{"formula": "pristine (001) facet of C54-type TiSi2", "case": "surface Ti atom (bonded to 8 Si, and to O of the adsorbate; 0.2 Å above the adsorbate-free surface's top heavy atom) beside intact adsorbed OH, adsorbed at a surface density of 0.64 × 10¹⁴ per cm²", "xc": "r2SCAN+rVV10", "remark": "the thin slab distorts; the surface is metastable, as it has a lower form", "d_min(Ti–Si) [Å]": 2.65, "length of the longest titanium–silicon bond [Å]": 2.98, "r(Ti_surf–O_ads) [Å]": 1.82}